Computed values

Task: estimate the optB86b-vdW on r2SCAN geometries result for a Zn atom occupying a Ti lattice site in titanium mononitride (space group #225) (remark: not checked against measurements).
Answer: solution energy (against bulk Zn and bulk Ti) 4.16 eV

Q: What does LDA on r2SCAN+rVV10 geometries give for a substrate-free ZrO2 film 8 cation layers thick, cut parallel to the (112) plane of the tetragonal P42/nmc crystal (each surface loses 2 O per 37 Å² cell and gains 2 F per O lost, hkl referred to a 3.6 × 3.6 × 5.2 Å cell) (remark: not checked against measurements)?
A: The surface energy (mean of both faces, relative to the crystal and free HF and H2O at 0 K) is -0.47 J/m², the energy relative to the bulk monoclinic (P21/c) phase and free HF and H2O at 0 K is -82.1 meV per cation, the energy of the crystal that it was cut from relative to the bulk monoclinic (P21/c) phase is 54.7 meV per cation, the energy change from the bare film (per O replaced by 2 F, taking up HF and giving off H2O, negative if favorable) is -2.622 eV and the magnitude of the difference between its faces' vacuum levels is 0.00 eV.

Q: What does r2SCAN ΔSCF give for an In atom (with a share of the trapped electrons; neighbours O at 2.10, 2.15, 2.18, 2.47 and 2.50 Å; nearest metal Zn at 2.94 Å; 4.96 Å from the defect) at interstitial H (charge -1; as a hydroxyl; nearest metals Zn at 2.5 Å, Ga at 2.6 Å, In at 2.7 Å, Zn at 2.8 Å and Ga at 3.0 Å) in amorphous InGaZnO4 of low density (5.53 g/cm³) (remark: not checked against measurements; a learned potential made the glass; the structure isn't a minimum in HSE06; metals trap two of the electrons, and in HSE06 such forms are almost never as stable as charge +1; includes a lasting rearrangement of the glass; without the cell's charged background, about 0.2 eV higher per unit of positive charge)?
A: The core-level In 3d binding-energy shift (relative to its element's mean in the defect-free film) is -0.03 eV.

Task: estimate the r2SCAN+rVV10 result for O3 on Ta-ended bare θ-TaN(0001) (coverage 1.12 per nm², reacted: split into 3 × O (on Ta), 2 O-O bonds opened) (remark: this method missed its lab check; the surface is metastable, as it has a lower form).
Answer: reactive adsorption energy from the gas (negative if exothermic) -19.12 eV

Q: What does DD-PBE0 on HSE06 geometries give for a defect pair of a N atom occupying an O lattice site and a Sn atom occupying a Si lattice site in α-quartz silicon dioxide (charge 0, spin 1/2, about C1 symmetry, nucleus: Sn with 3 O at 1.91 to 1.92 Å and 1 N at 1.99 Å, part of the defect, 1.99 Å from the atom with the most spin) (remark: the isotropic part lacks core polarization)?
A: The isotropic ¹¹⁹Sn hyperfine coupling a is 538 MHz and the axial ¹¹⁹Sn hyperfine coupling b (A∥ = a + 2b) is -14.7 MHz.

Q: What does optB88-vdW//rev-vdW-DF2 give for the reaction CoCp(CO)2* → Co(CO)2* + (Cp)* on Co/Si-terminated CoSi2(110) (remark: this method puts whole depositions too far uphill)?
A: The reaction energy (each species adsorbed separately) is -0.61 eV.

Q: What does B2GP-PLYP-D3(BJ)//ωB97X-D3(BJ) give for the gas-phase electron-impact dissociative ionization TeO2Cl + e⁻ → Cl⁺ + TeO2 + 2e⁻ (remark: not checked against measurements)?
A: The thermochemical threshold energy at 0 K is 13.74 eV.

Q: What does rev-vdW-DF2 give for an ordered monolayer of the phosphonic acid C12H24F3O3P (R-PO(OH)2 → RPO3H* + ½ H2, R = 12,12,12-trifluorododecyl) on bare Cu(111) (3.04 molecules per nm², 1 per cell) (remark: not checked against measurements)?
A: The reaction energy per molecule (from the uncoated surface and the gas, negative if favourable) is -2.20 eV, the reaction energy per area (from the uncoated surface and the gas, negative if favourable) is -6.7 eV/nm² and the work function of the uncoated surface is 5.09 eV.

Task: estimate the r2SCAN+rVV10 result for wurtzite AlN containing 8.33 at.% gadolinium relative to total cations ((0001) film, +3% epitaxial strain, one Al44Gd4N48 SQS supercell) (remark: not checked against measurements).
Answer: lattice constant a 3.264 Å and lattice constant c 4.927 Å

Task: estimate the LDA result for α-PbO2-type TiO2 with 1 Ba for Ti and 2 F for O in 8 formula units (lowest arrangement found, stress-free) (remark: the same calculation in r2SCAN+rVV10 missed its lab check; the rutile cell is partly reconstructed; the α-PbO2-type cell is partly reconstructed; these methods wrongly put other TiO2 phases below rutile; the α-PbO2-type cell's phonons weren't tested).
Answer: energy relative to the rutile phase -50.0 meV per formula unit

Task: estimate the PBEsol on HSE06 geometries result for a vacancy on the Ga sublattice in alpha-gallium(III) nitride (charge -1, spin 1, about Cs symmetry, nucleus: Ga with 4 N at 1.86 to 1.98 Å, 3.85 Å from the atom with the most spin, mean of 2 alike).
Answer: quadrupole coupling eQVzz/h of ⁶⁹Ga -24.8 MHz and net spin on the atom (in its Voronoi cell) 0.002 electrons

Task: estimate the B2GP-PLYP-D3(BJ)//ωB97X-D3(BJ) result for the gas-phase dissociative electron attachment e⁻ + Rh(C5Me5)(C2H4) → Rh(C2H4)⁻ + C5Me5 (remark: not checked against measurements).
Answer: thermochemical threshold energy at 0 K 3.39 eV

Q: What does r2SCAN+rVV10 give for the reaction Al-N + H2 → Al-H + H-N of one molecule with one Al-N bond in amorphous AlN (at one 2.04 Å bond picked for a low transition state, with the attacked Al bonded to 4 N, and the leaving N to 4 Al at angles of 87°, 114° and 116° to the bond) (remark: a learned potential made the glass)?
A: The zero-point correction to the energy of the molecule beside the bond before it reacts (relative to the free gas and the empty glass) is 0.13 eV, the zero-point correction to the transition-state energy (relative to the free gas and the empty glass) is 0.15 eV and the zero-point correction to the reaction energy (from the free gas and the empty glass) is 0.23 eV.

Q: What does ωB97M-V//PBE0-D3(BJ) give for the gas-phase reaction Ni(EtCp)2 + NH3 → Ni(EtCp)(NH2) + EtCpH (remark: not checked against measurements; the barrier from the reactants' complex may be much higher)?
A: The activation enthalpy at 298 K (one step, from separated reactants) is 128.0 kJ/mol, the Gibbs energy of activation at 298 K and 1 bar (one step, from separated reactants) is 173 kJ/mol, the Gibbs energy of activation at 500 K and 1 bar (one step, from separated reactants) is 204 kJ/mol and the Gibbs energy of activation at 700 K and 1 bar (one step, from separated reactants) is 236 kJ/mol.

Q: What does DD-r2SCAN + one-dimensional multiphonon theory with HSE06 coupling give for a Rh atom occupying a Si lattice site in 4H-silicon carbide (Si(h) site, total magnetization 2 μ_B (q = -1) and 3 μ_B (q = -2)) (remark: such values missed their lab check badly, and real capture can be far faster)?
A: The direct multiphonon capture cross-section at 300 K (electron capture at charge -1) is 5.8e-18 cm².

Q: What does RPBE//r2SCAN+rVV10 give for a full inhibitor layer of butylsilane (bound by SiH3(nBu) → SiC4H10* + H2) on bare Ru(0001) (1.57 nm² cell, 6.3 molecules per nm²) (remark: r2SCAN+rVV10 missed its lab check on layers' densities and losses; some protons have moved)?
A: The mean reaction energy per molecule is -0.58 eV and the reaction energy of putting back the most weakly held molecule is 1.28 eV.